Simulation summary

According to DFT-r2SCAN, the Sc-Ti-Ga compound ScTi3Ga3 (space group P63/m, no. 176) has an Im ε_inter at ħω = 3 eV of 15 and an Im ε_inter at ħω = 5 eV of 8.6. According to DFT-r2SCAN, 6H-barium ruthenate (space group P63/mmc, no. 194) has an Im ε_inter at ħω = 0.5 eV of 34, an Im ε_inter at ħω = 0.75 eV of 15, an Im ε_inter at ħω = 1 eV of 6.2, an Im ε_inter at ħω = 1.25 eV of 3.9, an Im ε_inter at ħω = 1.5 eV of 2.3 and an Im ε_inter at ħω = 2 eV of 1.2. At the DFT-r2SCAN level, the niobium ruthenium gallium boride Nb2Ru5GaB2 (space group P4/mbm, no. 127) shows an Im ε_inter at ħω = 0.5 eV of 37, an Im ε_inter at ħω = 0.75 eV of 16, an Im ε_inter at ħω = 1 eV of 15, an Im ε_inter at ħω = 1.25 eV of 21, an Im ε_inter at ħω = 1.5 eV of 23 and an Im ε_inter at ħω = 2 eV of 30. According to DFT-r2SCAN, the W-Pt-Ag compound WPt6Ag (space group P4/mmm, no. 123) has an Im ε_inter at ħω = 3 eV of 19 and an Im ε_inter at ħω = 5 eV of 6.7. At the DFT-r2SCAN level, the Ca-Cu-In compound Ca5CuIn4 (space group P4/mmm, no. 123) shows an Im ε_inter at ħω = 3 eV of 7.8 and an Im ε_inter at ħω = 5 eV of 4.6. According to DFT-r2SCAN, the Ti-Nb-Rh compound Ti6NbRh5 (space group Immm, no. 71) has an Im ε_inter at ħω = 0.5 eV of 67, an Im ε_inter at ħω = 0.75 eV of 49, an Im ε_inter at ħω = 1 eV of 46, an Im ε_inter at ħω = 1.25 eV of 46, an Im ε_inter at ħω = 1.5 eV of 43 and an Im ε_inter at ħω = 2 eV of 30. According to DFT-r2SCAN, KCu4S3 (space group P4/mmm) has an Im ε_inter at ħω = 0.5 eV of 7.0, an Im ε_inter at ħω = 0.75 eV of 2.0, an Im ε_inter at ħω = 1 eV of 2.4, an Im ε_inter at ħω = 1.25 eV of 1.8, an Im ε_inter at ħω = 1.5 eV of 2.8 and an Im ε_inter at ħω = 2 eV of 1.0. At the DFT-r2SCAN level, the cerium nickel ruthenium boride CeNiRu2B2 (space group Cmmm, no. 65) shows an Im ε_inter at ħω = 0.5 eV of 24, an Im ε_inter at ħω = 0.75 eV of 30, an Im ε_inter at ħω = 1 eV of 34, an Im ε_inter at ħω = 1.25 eV of 36, an Im ε_inter at ħω = 1.5 eV of 35 and an Im ε_inter at ħω = 2 eV of 26.